Relaxed structures from a DFT study of As on Se's site at the Zn core of the 30° Shockley partial in ZnSe (F-43m)

They can include metastable forms and reference structures, such as a clean host or a free molecule. Learned potentials proposed many of the starting structures, and made any amorphous part.

The defect in the dipole's cell (AsSe287Zn288, charge +1), relaxed in r2SCAN:
576
Lattice="21.4935 -19.6491 0.9503 20.2659 19.6491 -1.1305 0 0 16.0278" pbc="T T T"
Se 11.01 9.39 -0.541
Zn 27.234 10.235 -0.52
Se 27.233 12.673 -0.476
Se 15.69 6.122 -0.383
Se 22.657 6.124 -0.35
Zn 24.954 6.959 -0.415
Se 17.988 9.389 -0.377
Se 24.931 9.406 -0.427
Zn 13.333 10.198 -0.44
Zn 20.303 10.208 -0.374
Se 13.358 12.667 -0.436
Zn 15.686 13.469 -0.36
Zn 22.63 13.493 -0.378
Zn 22.724 3.673 -0.275
Zn 18.007 6.933 -0.347
Se 20.317 12.665 -0.348
Se 22.679 15.949 -0.299
Zn 18.077 16.761 -0.26
Se 25.232 -0.411 -0.059
Zn 20.587 0.402 -0.106
Zn 25.434 -2.864 0.093
Se 30.203 -3.643 0.231
Se 13.912 -6.969 0.328
Zn 30.188 -6.115 0.327
Zn 11.543 -2.892 0.279
Zn 9.287 -6.195 0.531
Se 9.279 -3.765 0.595
Zn 32.535 -2.919 0.574
Se 37.239 -3.717 0.665
Zn 4.727 -2.861 0.774
Se 32.766 -0.422 0.849
Se 39.711 -0.426 0.82
Se 4.88 -0.405 0.947
Zn 9.402 0.362 0.949
Zn 37.422 0.413 0.861
Zn 2.581 0.432 0.998
Se 37.592 2.862 1.06
Zn 5.121 3.692 1.208
Zn 33.067 3.769 1.191
Zn 30.691 0.636 1.315
Se 33.063 6.192 1.266
Se 9.811 2.789 1.357
Se 30.743 3.01 1.425
Zn 7.517 6.921 1.399
Se 12.164 6.062 1.526
Zn 28.407 7.011 1.454
Se 28.403 9.442 1.472
Zn 26.082 13.485 1.543
Zn 12.176 3.575 1.562
Se 26.119 6.164 1.594
Zn 14.485 6.901 1.607
Se 14.494 9.37 1.571
Se 21.463 9.392 1.628
Zn 16.815 10.189 1.623
Zn 23.77 10.217 1.583
Se 16.842 12.652 1.643
Se 23.773 12.667 1.615
Se 16.942 2.851 1.714
Se 23.884 2.856 1.746
Zn 19.251 3.669 1.74
Zn 26.153 3.723 1.657
Se 19.18 6.121 1.662
Zn 21.489 6.94 1.651
Zn 19.162 13.475 1.66
Se 19.22 15.935 1.735
Zn 21.539 16.774 1.716
Se 14.846 -0.431 1.918
Se 21.754 -0.419 1.92
Zn 17.135 0.406 1.893
Zn 24.048 0.407 1.907
Se 28.684 -0.417 1.966
Se 24.269 -16.767 2.117
Zn 19.644 -15.945 2.137
Se 19.615 -3.682 2.075
Se 26.635 -3.671 2.134
Zn 14.972 -2.882 2.121
Zn 21.925 -2.87 2.066
Se 19.705 -13.495 2.209
Se 26.666 -13.5 2.232
Zn 22.025 -12.668 2.191
Se 22.042 -10.214 2.207
Zn 17.411 -9.397 2.243
Zn 24.364 -9.4 2.222
Se 17.377 -6.949 2.216
Se 24.353 -6.941 2.182
Zn 19.687 -6.134 2.167
Zn 26.676 -6.135 2.225
Zn 28.967 -2.881 2.18
Zn 15.115 -12.657 2.29
Se 29.021 -10.253 2.314
Se 15.101 -10.218 2.325
Zn 12.743 -6.157 2.334
Se 12.691 -3.721 2.284
Zn 31.34 -9.43 2.4
Se 31.358 -6.954 2.351
Zn 10.455 -9.415 2.478
Se 10.441 -6.983 2.525
Zn 33.689 -6.171 2.514
Se 33.74 -3.695 2.581
Zn 8.152 -2.924 2.615
Zn 36.088 -2.9 2.672
Se 5.837 -3.719 2.757
Zn 40.87 0.421 2.832
Se 8.302 -0.526 2.861
Se 36.241 -0.433 2.851
Zn 33.979 0.45 2.87
Se 1.404 -0.415 2.974
Zn 6.048 0.414 2.988
Zn 36.471 3.708 3.073
Se 6.287 2.853 3.216
Se 34.15 2.88 3.178
Zn 31.904 6.999 3.286
Zn 8.675 3.547 3.387
Zn 29.55 3.796 3.447
Se 8.679 6.048 3.406
Se 29.585 6.213 3.443
Zn 10.995 6.9 3.511
Se 11.008 9.377 3.465
Zn 27.231 10.23 3.489
Se 27.225 12.666 3.533
Se 13.408 2.821 3.611
Se 15.681 6.106 3.62
Zn 24.949 6.965 3.6
Se 17.985 9.382 3.629
Se 24.928 9.408 3.583
Zn 13.331 10.191 3.565
Zn 20.3 10.204 3.633
Se 13.36 12.661 3.572
Zn 15.688 13.468 3.646
Zn 22.628 13.488 3.629
Se 27.321 2.884 3.67
Zn 15.729 3.648 3.691
Zn 22.719 3.679 3.739
Se 22.654 6.128 3.66
Zn 17.999 6.924 3.657
Se 20.315 12.66 3.658
Se 22.674 15.943 3.706
Zn 18.08 16.763 3.747
Se 20.424 2.852 3.759
Se 11.346 -0.54 3.936
Se 18.296 -0.421 3.91
Se 25.228 -0.423 3.937
Zn 13.608 0.378 3.865
Zn 20.592 0.404 3.91
Zn 27.485 0.454 3.922
Se 20.782 -16.776 4.132
Zn 23.108 -15.941 4.12
Se 16.145 -3.691 4.128
Se 23.111 -3.681 4.088
Zn 18.444 -2.87 4.07
Zn 25.429 -2.879 4.115
Se 23.176 -13.487 4.192
Zn 18.561 -12.669 4.22
Zn 25.502 -12.67 4.225
Se 18.565 -10.219 4.242
Se 25.53 -10.21 4.233
Zn 20.881 -9.4 4.21
Se 20.857 -6.946 4.175
Se 27.864 -6.934 4.248
Zn 16.211 -6.139 4.221
Zn 23.175 -6.137 4.177
Se 30.205 -3.627 4.242
Se 16.245 -13.497 4.283
Zn 13.937 -9.409 4.336
Zn 27.858 -9.404 4.297
Se 13.91 -6.97 4.328
Zn 30.19 -6.118 4.33
Zn 11.53 -2.916 4.319
Se 11.624 -10.219 4.463
Zn 9.273 -6.192 4.548
Se 9.252 -3.765 4.622
Zn 32.553 -2.916 4.583
Se 37.242 -3.717 4.672
Zn 4.721 -2.873 4.784
Se 39.714 -0.424 4.828
Se 4.836 -0.414 4.939
Se 32.775 -0.422 4.866
Zn 37.422 0.412 4.867
Zn 2.554 0.437 4.983
Se 37.59 2.862 5.065
Zn 5.109 3.7 5.204
Zn 33.075 3.777 5.204
Se 33.062 6.198 5.275
Zn 30.733 0.654 5.395
Se 30.748 3.022 5.447
Zn 7.51 6.937 5.371
Se 9.904 2.79 5.45
Se 12.188 6.106 5.535
Zn 28.408 7.001 5.462
Se 28.402 9.432 5.478
Zn 12.212 3.644 5.584
Se 26.122 6.15 5.597
Zn 14.509 6.921 5.613
Se 14.503 9.384 5.578
Se 21.461 9.393 5.636
Zn 16.823 10.197 5.629
Zn 23.768 10.22 5.594
Se 16.847 12.658 5.649
Se 23.773 12.67 5.625
Zn 26.083 13.491 5.551
Se 16.932 2.85 5.716
Zn 19.242 3.666 5.747
Zn 26.158 3.709 5.672
Se 19.175 6.119 5.67
Zn 21.484 6.94 5.661
Zn 19.166 13.48 5.667
Se 19.225 15.939 5.741
Zn 21.544 16.779 5.724
Se 23.886 2.852 5.752
Se 14.809 -0.43 5.898
Se 21.761 -0.421 5.929
Zn 10.289 0.353 5.865
Zn 17.108 0.403 5.883
Zn 24.053 0.406 5.923
Se 28.7 -0.41 5.953
Se 24.26 -16.764 6.119
Zn 19.644 -15.946 6.144
Se 19.617 -3.683 6.084
Se 26.635 -3.671 6.149
Zn 14.975 -2.874 6.124
Zn 21.926 -2.872 6.078
Se 19.705 -13.495 6.216
Se 26.662 -13.493 6.227
Zn 22.026 -12.669 6.2
Se 22.043 -10.214 6.215
Zn 24.365 -9.401 6.233
Se 17.378 -6.95 6.223
Se 24.354 -6.941 6.192
Zn 19.688 -6.134 6.175
Zn 26.677 -6.14 6.241
Zn 28.964 -2.891 6.202
Zn 15.116 -12.653 6.298
Se 15.099 -10.215 6.332
Se 29.019 -10.241 6.31
Zn 17.411 -9.397 6.25
Zn 12.747 -6.178 6.343
Se 12.703 -3.742 6.293
Zn 31.342 -9.429 6.403
Se 31.358 -6.949 6.354
Zn 10.455 -9.428 6.483
Se 10.444 -6.997 6.525
Zn 33.692 -6.173 6.522
Se 33.742 -3.697 6.59
Zn 8.145 -2.883 6.655
Zn 36.091 -2.901 6.679
Se 5.84 -3.712 6.766
Zn 40.884 0.42 6.842
Se 8.201 -0.448 6.858
Se 36.247 -0.434 6.857
Zn 5.972 0.472 6.942
Zn 33.991 0.454 6.892
Se 1.423 -0.41 6.989
Zn 36.475 3.71 7.08
Se 6.281 2.897 7.21
Se 34.154 2.884 7.188
Zn 31.904 7.002 7.299
Zn 8.663 3.672 7.367
Se 8.667 6.129 7.397
Zn 29.552 3.8 7.479
Se 29.585 6.216 7.454
Zn 11.004 6.914 7.522
Se 11.012 9.388 7.472
Zn 27.233 10.233 7.493
Se 27.232 12.671 7.537
Se 13.443 2.846 7.62
Se 15.689 6.122 7.631
Zn 24.952 6.958 7.606
Se 17.988 9.389 7.638
Se 24.931 9.404 7.587
Zn 13.335 10.196 7.575
Zn 20.302 10.209 7.642
Se 13.361 12.665 7.581
Zn 22.629 13.494 7.637
Se 27.325 2.88 7.679
Zn 15.756 3.669 7.706
Zn 22.72 3.675 7.75
Se 22.654 6.125 7.665
Zn 18.006 6.933 7.668
Se 20.317 12.665 7.666
Zn 15.689 13.468 7.654
Se 22.678 15.95 7.715
Se 20.421 2.851 7.763
Zn 18.08 16.761 7.753
Se 18.282 -0.418 7.908
Se 25.231 -0.424 7.942
Zn 13.711 0.421 7.916
Zn 20.584 0.403 7.914
Zn 27.489 0.451 7.943
Se 11.468 -0.471 7.972
Se 20.786 -16.776 8.138
Zn 23.112 -15.942 8.13
Se 16.141 -3.69 8.133
Se 23.113 -3.68 8.097
Zn 18.44 -2.866 8.077
Zn 25.431 -2.878 8.138
Se 23.181 -13.488 8.2
Zn 18.561 -12.667 8.227
Zn 25.511 -12.677 8.235
Se 18.566 -10.218 8.249
Se 25.533 -10.216 8.242
Zn 20.881 -9.399 8.217
Se 20.858 -6.946 8.182
Zn 16.21 -6.138 8.227
Zn 23.175 -6.135 8.187
Se 30.207 -3.624 8.248
Se 16.246 -13.494 8.289
Zn 13.938 -9.41 8.347
Zn 27.864 -9.416 8.31
Se 13.91 -6.972 8.341
Se 27.866 -6.941 8.259
Zn 30.19 -6.117 8.339
Zn 11.542 -2.893 8.292
Se 11.623 -10.217 8.474
Zn 9.286 -6.197 8.545
Se 9.278 -3.766 8.609
Zn 32.558 -2.908 8.593
Se 37.243 -3.717 8.679
Zn 4.726 -2.86 8.788
Se 39.717 -0.426 8.829
Se 32.78 -0.416 8.876
Zn 37.43 0.415 8.87
Se 4.879 -0.405 8.96
Zn 2.581 0.432 9.011
Zn 9.401 0.362 8.962
Se 37.594 2.865 9.07
Zn 5.121 3.692 9.221
Zn 33.074 3.778 9.217
Se 33.065 6.199 9.284
Zn 30.73 0.646 9.422
Se 9.811 2.788 9.37
Zn 7.517 6.921 9.412
Se 30.752 3.019 9.465
Se 12.164 6.062 9.54
Zn 28.407 7.007 9.473
Se 28.403 9.438 9.484
Zn 12.175 3.575 9.576
Se 26.123 6.147 9.602
Zn 14.484 6.9 9.622
Se 14.494 9.369 9.586
Se 21.462 9.392 9.642
Zn 16.815 10.189 9.638
Zn 23.77 10.217 9.598
Se 23.772 12.667 9.629
Zn 26.082 13.485 9.556
Se 16.942 2.851 9.729
Zn 26.166 3.703 9.695
Se 19.18 6.121 9.677
Zn 21.489 6.939 9.669
Se 16.842 12.652 9.658
Zn 19.161 13.476 9.675
Se 19.22 15.935 9.749
Zn 21.539 16.775 9.731
Se 23.889 2.85 9.757
Zn 19.251 3.669 9.758
Se 14.846 -0.431 9.933
Se 21.762 -0.419 9.93
Zn 17.135 0.406 9.909
Zn 24.062 0.402 9.943
Se 28.689 -0.402 9.952
Se 24.268 -16.766 10.13
Zn 19.646 -15.944 10.149
Se 19.616 -3.681 10.088
Zn 14.972 -2.882 10.134
Zn 21.926 -2.869 10.088
Se 19.707 -13.493 10.221
Se 26.666 -13.5 10.245
Zn 22.026 -12.667 10.204
Se 22.044 -10.213 10.221
Zn 24.365 -9.398 10.238
Se 17.378 -6.948 10.229
Se 24.356 -6.94 10.198
Zn 19.688 -6.133 10.182
Zn 26.679 -6.132 10.25
Se 26.64 -3.667 10.16
Zn 28.971 -2.873 10.218
Zn 15.118 -12.653 10.307
Se 29.021 -10.253 10.327
Se 15.101 -10.216 10.339
Zn 17.412 -9.395 10.258
Zn 12.743 -6.157 10.348
Se 12.691 -3.721 10.297
Zn 31.341 -9.429 10.41
Se 31.359 -6.954 10.358
Zn 10.454 -9.417 10.493
Se 10.441 -6.984 10.538
Zn 33.689 -6.166 10.529
Se 33.742 -3.693 10.599
Zn 8.152 -2.925 10.629
Zn 36.089 -2.898 10.686
Se 5.837 -3.719 10.771
Zn 40.871 0.422 10.846
Se 8.301 -0.526 10.874
Se 36.265 -0.433 10.86
Zn 34.012 0.46 10.904
Se 1.404 -0.414 10.987
Zn 6.047 0.414 11.001
Zn 36.481 3.714 11.088
Se 6.287 2.853 11.23
Se 34.165 2.893 11.195
Zn 31.902 7.003 11.306
Zn 8.674 3.547 11.401
Se 8.678 6.048 11.419
Zn 29.542 3.799 11.498
Se 29.585 6.22 11.458
Zn 10.994 6.902 11.524
Se 11.006 9.378 11.477
Zn 27.232 10.23 11.501
Se 27.225 12.666 11.546
Se 13.408 2.821 11.625
Se 15.681 6.106 11.635
Zn 24.954 6.958 11.61
Se 17.985 9.382 11.644
Se 24.929 9.403 11.594
Zn 13.329 10.193 11.579
Zn 20.3 10.204 11.648
Se 13.357 12.663 11.587
Zn 22.627 13.488 11.644
Se 27.328 2.857 11.681
Zn 15.73 3.648 11.706
Se 22.657 6.124 11.672
Zn 17.999 6.924 11.673
Se 20.315 12.661 11.673
Zn 15.685 13.469 11.661
Se 22.673 15.943 11.721
Se 20.428 2.851 11.771
Zn 22.728 3.673 11.757
Zn 18.078 16.762 11.762
Se 18.301 -0.42 11.923
Se 25.253 -0.415 11.943
Zn 13.609 0.378 11.881
Zn 20.6 0.403 11.924
Se 11.347 -0.54 11.95
Se 20.782 -16.775 12.145
Zn 23.108 -15.941 12.133
Se 16.145 -3.69 12.142
Se 23.113 -3.679 12.102
Zn 18.445 -2.869 12.084
Zn 27.57 0.408 12.082
Se 23.176 -13.488 12.205
Zn 18.566 -12.665 12.234
Zn 25.502 -12.671 12.239
Se 25.53 -10.212 12.247
Zn 20.883 -9.398 12.224
Se 20.858 -6.945 12.189
Zn 16.212 -6.137 12.235
Zn 23.175 -6.133 12.194
Zn 25.433 -2.865 12.154
Se 16.252 -13.491 12.297
Se 18.568 -10.216 12.256
Zn 27.858 -9.404 12.311
Se 13.91 -6.967 12.342
Se 27.866 -6.938 12.264
Zn 30.191 -6.111 12.341
Se 30.21 -3.639 12.252
Zn 11.53 -2.915 12.333
Zn 13.938 -9.406 12.351
Se 11.625 -10.215 12.478
Zn 9.273 -6.192 12.562
Se 9.252 -3.765 12.635
Zn 32.543 -2.882 12.596
Se 37.24 -3.716 12.687
Zn 4.721 -2.873 12.798
Se 39.72 -0.425 12.844
Se 32.797 -0.399 12.862
Zn 37.428 0.412 12.885
Se 4.836 -0.414 12.953
Zn 2.553 0.437 12.999
Se 37.594 2.862 13.08
Zn 5.108 3.699 13.219
Zn 33.084 3.798 13.222
Se 33.075 6.217 13.291
Zn 7.509 6.936 13.385
Zn 30.73 0.649 13.496
Se 9.903 2.791 13.464
Se 30.78 3.046 13.46
Se 12.186 6.107 13.549
Zn 28.407 7.008 13.476
Se 28.402 9.44 13.491
Zn 12.211 3.645 13.598
Se 26.124 6.15 13.606
Zn 14.508 6.922 13.627
Se 14.502 9.385 13.591
Se 21.462 9.391 13.649
Zn 16.822 10.198 13.644
Zn 23.77 10.218 13.605
Se 23.774 12.668 13.637
Zn 26.083 13.491 13.564
Se 16.934 2.85 13.729
Zn 26.174 3.704 13.677
Se 19.177 6.119 13.683
Zn 21.487 6.938 13.673
Se 16.845 12.659 13.664
Zn 19.165 13.48 13.681
Zn 21.543 16.779 13.738
Se 23.894 2.848 13.763
Zn 19.246 3.665 13.759
Se 19.223 15.939 13.756
Se 14.811 -0.428 13.912
Se 21.769 -0.419 13.941
Zn 10.29 0.353 13.88
Zn 17.111 0.403 13.896
Zn 24.073 0.394 13.931
As 28.746 -0.414 14.022
Se 24.259 -16.764 14.133
Se 19.617 -3.681 14.098
Zn 14.976 -2.872 14.138
Zn 21.928 -2.87 14.091
Zn 19.646 -15.946 14.159
Se 19.706 -13.496 14.231
Se 26.661 -13.495 14.241
Zn 22.026 -12.672 14.214
Se 22.041 -10.218 14.229
Zn 24.362 -9.405 14.247
Se 17.38 -6.946 14.237
Se 24.348 -6.95 14.205
Zn 19.69 -6.131 14.189
Se 26.639 -3.688 14.159
Zn 28.963 -2.782 14.196
Zn 15.125 -12.642 14.312
Se 15.104 -10.206 14.346
Se 29.019 -10.244 14.323
Zn 17.415 -9.392 14.264
Zn 26.669 -6.137 14.253
Se 12.704 -3.74 14.307
Zn 31.341 -9.427 14.416
Se 31.355 -6.952 14.368
Zn 12.748 -6.176 14.358
Zn 10.456 -9.425 14.498
Se 10.445 -6.993 14.539
Zn 33.684 -6.165 14.533
Se 33.735 -3.692 14.6
Zn 8.146 -2.883 14.669
Zn 36.082 -2.9 14.693
Se 5.84 -3.712 14.78
Se 8.201 -0.448 14.873
Se 36.253 -0.435 14.874
Zn 33.991 0.445 14.887
Zn 40.883 0.419 14.86
Se 1.422 -0.411 15.005
Zn 5.973 0.471 14.957
Zn 36.475 3.709 15.096
Se 6.281 2.897 15.224
Se 34.161 2.879 15.2
Zn 31.903 7.007 15.311
Zn 8.662 3.672 15.381
Se 8.666 6.129 15.411
Zn 29.548 3.809 15.459
Se 29.585 6.229 15.467
Zn 11.003 6.916 15.537
Se 13.443 2.847 15.634
Se 27.317 2.905 15.702
Zn 15.757 3.669 15.719
Se 20.424 2.851 15.776
Se 18.283 -0.417 15.921
Zn 13.712 0.422 15.93
Zn 27.518 0.447 15.86
Se 11.469 -0.47 15.987
Zn 23.112 -15.944 16.146
Se 16.142 -3.689 16.148
Se 23.113 -3.679 16.109
Zn 18.441 -2.866 16.09
Se 20.785 -16.777 16.155
Se 23.18 -13.49 16.215
Zn 18.563 -12.667 16.241
Zn 25.51 -12.679 16.25
Zn 20.881 -9.398 16.231
Se 20.857 -6.946 16.196
Zn 16.212 -6.137 16.241
Zn 23.174 -6.132 16.197
Se 16.249 -13.495 16.304
Se 18.566 -10.218 16.263
Se 25.532 -10.219 16.256
Zn 27.862 -9.418 16.323
Se 27.865 -6.947 16.27
Zn 13.939 -9.407 16.361
Se 11.625 -10.211 16.489
